With SOGGA, we obtain for CdPb2S2Se in Immm (remark: doubtful: it includes the strain energy of another functional's geometry) an E − E(Imm2 ordering) of 3.299 meV atom⁻¹.
Calculations on Li2GeTe3 in P1 with WC (remark: doubtful: it includes the strain energy of another functional's geometry) yield an E − E(Imm2 ordering) of -23.51 meV atom⁻¹.
Calculations on ordered WS0.5Se1.5 in C2/m with rev-vdW-DF2 yield an E − E(Imm2 ordering) of -0.153 meV atom⁻¹.
Calculations on UCo2Ni2In in P-4m2 with HSE (remark: doubtful: it includes the strain energy of another functional's geometry) yield an E − E(Imm2 ordering) of -7.177 meV atom⁻¹.
Calculations on Na3BrI2 in Cc (P1 order with 56% unlike pairs) with r²SCAN (remark: doubtful: it includes the strain energy of another functional's geometry) yield an E − E(Imm2 ordering) of -0.590 meV atom⁻¹.
With N12-SX, we obtain for In2AsPS6 in Pmmn (remark: doubtful: it includes the strain energy of another functional's geometry) an E − E(Imm2 ordering) of -0.888 meV atom⁻¹.
Calculations on NiPt2Ti3Si3 in Cc with HSE yield an E − E(Imm2 ordering) of 0.245 meV atom⁻¹.
Calculations on Ag3Pd5 in C2/m (C2/m order with 54% unlike pairs) with r²SCAN yield an E − E(Imm2 ordering) of -0.823 meV atom⁻¹.
With HSE, we obtain for Cu2NaKS2 in Cm (64% unlike-species pairs, Cm ordering) (remark: doubtful: it includes the strain energy of another functional's geometry) an E − E(Imm2 ordering) of 0.045 meV atom⁻¹.
Calculations on ordered PbSe0.75Te0.25 in P2/c with r²SCAN yield an E − E(Imm2 ordering) of -8.405 meV atom⁻¹.
Calculations on Hg2MgS3 in Cm with HSE yield an E − E(Imm2 ordering) of 1.966 meV atom⁻¹.
Calculations on TiMoTaC3 in C2/c with MS-PBEl (remark: doubtful: it includes the strain energy of another functional's geometry) yield an E − E(Imm2 ordering) of -0.463 meV atom⁻¹.
Calculations on SrMg2Ti2O7 in P1 with r²SCAN yield an E − E(Imm2 ordering) of 33.13 meV atom⁻¹.
Calculations on Hg3S2Te in Cc (ordered variant in P1) with PBE0 (remark: doubtful: it includes the strain energy of another functional's geometry) yield an E − E(Imm2 ordering) of -5.015 meV atom⁻¹.
Calculations on In2Sc2YN5 in Immm with GGA-PBEsol yield an E − E(Imm2 ordering) of 13.44 meV atom⁻¹.
Calculations on Ge2SnSSe2 in C2 (56% unlike-species pairs, C2 ordering) with HSEsol (remark: doubtful: it includes the strain energy of another functional's geometry) yield an E − E(Imm2 ordering) of -6.005 meV atom⁻¹.
Calculations on CsBH2F2 in P-4m2 (0% unlike-species pairs, Pmm2 ordering) with rSCAN (remark: doubtful: it includes the strain energy of another functional's geometry) yield an E − E(Imm2 ordering) of -75.97 meV atom⁻¹.
Calculations on CrNbHfN3 in C2/c with HSE (remark: doubtful: it includes the strain energy of another functional's geometry) yield an E − E(Imm2 ordering) of -17.74 meV atom⁻¹.
With SCAN, we obtain for copper germanium sulfide in Cm (ordered variant in Cm) (remark: doubtful: it includes the strain energy of another functional's geometry) an E − E(Imm2 ordering) of 84.21 meV atom⁻¹.
Calculations on PtPd2Y3Li3Si3 in Cc with r²SCAN (remark: doubtful: it includes the strain energy of another functional's geometry) yield an E − E(Imm2 ordering) of -0.016 meV atom⁻¹.
With HSE, we obtain for PdRb2SSe in C2/m (50% unlike-species pairs, C2/m ordering) an E − E(Imm2 ordering) of -0.637 meV atom⁻¹.
Calculations on BiPd4InSb2 in P1 with BEEF-vdW (remark: doubtful: it includes the strain energy of another functional's geometry) yield an E − E(Imm2 ordering) of -9.252 meV atom⁻¹.
With r²SCAN, we obtain for CsRbCd2SbAs in Amm2 an E − E(Imm2 ordering) of -3.649 meV atom⁻¹.
Calculations on Ga5N2P2As in C2 (ordered variant in C2) with HSE (remark: doubtful: it includes the strain energy of another functional's geometry) yield an E − E(Imm2 ordering) of -2.120 meV atom⁻¹.
With GAM, we obtain for Sr3Cd2SnGe in C2/m (remark: doubtful: it includes the strain energy of another functional's geometry) an E − E(Imm2 ordering) of -2.288 meV atom⁻¹.
Calculations on Ag2GeS3 in Cm with SOGGA (remark: doubtful: it includes the strain energy of another functional's geometry) yield an E − E(Imm2 ordering) of 104.7 meV atom⁻¹.
Calculations on InSc2Y2N5 in C2 with HSE (remark: doubtful: it includes the strain energy of another functional's geometry) yield an E − E(Imm2 ordering) of -4.772 meV atom⁻¹.
With DFT-LDA, we obtain for CaMg5ZnCu in C2/c (remark: doubtful: it includes the strain energy of another functional's geometry) an E − E(Imm2 ordering) of 1.750 meV atom⁻¹.
Calculations on Ga2Al2InSb5 in P1 with HSE yield an E − E(Imm2 ordering) of -0.728 meV atom⁻¹.
Calculations on Pb2SnSTe2 in C2/m (ordered variant in Immm) with GGA-PBEsol (remark: doubtful: it relaxed to a cell whose proportions differ from the given one's by over 8%) yield an E − E(Imm2 ordering) of 10.50 meV atom⁻¹.
Calculations on Cd2SnZn2Te5 in P1 (Cm order with 37% unlike pairs) with GGA-PBEsol (remark: doubtful: the cells may differ in a second way, such as a distortion that only some of them made, so their differences needn't come from the stated change) yield an E − E(Imm2 ordering) of -11.66 meV atom⁻¹.
Calculations on SbAs in Pmma (Pmma order with 33% unlike pairs) with DFT-LDA (remark: doubtful: it includes the strain energy of another functional's geometry) yield an E − E(Imm2 ordering) of 81.51 meV atom⁻¹.